DFT results

Crystal & Symmetry & System & Method & Result & measured \\
\hline
Al1 N3 W2 & P$\bar{6}$m2 & - & PBEsol & density of states within about 0.2 eV of the Fermi level 0.287 states/eV per atom & - \\
TiO2 & P3221 & - & HSEsol & theoretical band gap 4.93 eV & TiO2 (phase not stated): band gap = 3.0 eV (bulk) \\
B1 C2 N1 & P222$_1$ & under 4 GPa & PBE & lowest optical phonon at the zone centre (negative if imaginary) 690.4 cm⁻¹; mean electronic relative permittivity 5.635 & - \\
InGaAs2 & P3m1 & at 4 GPa & PET-MAD-S 1.6 (machine-learned potential) & volume 24.2 Å³ per atom & - \\